{"formula": "amorphous phase of InGaZnO4 (3 K/ps quench)", "case": "Zn atom (neighbours O at 1.86, 1.87 and 2.05 Å; nearest metal Ga at 2.89 Å; 2.34 Å from the defect) at an O vacancy (charge +1; the missing O was bonded to 1 In, 1 Ga and 2 Zn; nearest metals In at 1.7 Å, Ga at 2.0 Å, Zn at 2.3 Å, Zn at 2.6 Å and Ga at 3.5 Å)", "xc": "r2SCAN", "remark": "not checked against measurements; a learned potential made the glass; the isotropic part lacks core polarization; this form is never the stable one in HSE06", "isotropic ⁶⁷Zn hyperfine coupling [MHz]": -3.4, "principal ⁶⁷Zn hyperfine value (smallest in size) [MHz]": -1.1, "principal ⁶⁷Zn hyperfine value (middle in size) [MHz]": -3.9, "principal ⁶⁷Zn hyperfine value (largest in size) [MHz]": -5.0}